PET-MAD-S 1.6 (machine-learned potential) predicts that Lu1 N2 Ta1 (space group P6_3/mmc, #194) has a GH of 173.1 GPa, a VRH Young's modulus of 420.2 GPa, an elastic stiffness c11 of 472.4 GPa, an elastic stiffness c12 of 140.3 GPa, an elastic stiffness c13 of 123.7 GPa and an elastic stiffness c33 of 481.4 GPa. MACE-MPA-0 (machine-learned potential) predicts that Hf1 K1 O3 (space group C2/m, #12) has a GH of 42.68 GPa, a VRH Young's modulus of 111.5 GPa, a Voigt-Reuss-Hill Poisson ratio ν_VRH of 0.306, an aggregate compressional wave velocity VP of 5.039 km s⁻¹, a transverse acoustic velocity vT in polycrystalline form of 2.663 km s⁻¹ and an elastic-constant Debye temperature TD of 362.1 K. SevenNet-l3i5 (machine-learned potential) gives Rh4Zn3Al (space group I4/mmm) a GH of 53.97 GPa, a VRH Young's modulus of 147.5 GPa, an elastic stiffness c11 of 281.7 GPa, an elastic stiffness c12 of 112.8 GPa, an elastic stiffness c13 of 162.3 GPa and an elastic stiffness c33 of 220.7 GPa. PBEsol predicts that Cd2 S2 Te1 Zn1 (space group P3m1, #156) has a GH of 17.45 GPa, a VRH Young's modulus of 47.30 GPa, an elastic stiffness c11 of 77.76 GPa, an elastic stiffness c12 of 40.12 GPa, an elastic stiffness c13 of 39.05 GPa and an elastic stiffness c33 of 101.4 GPa.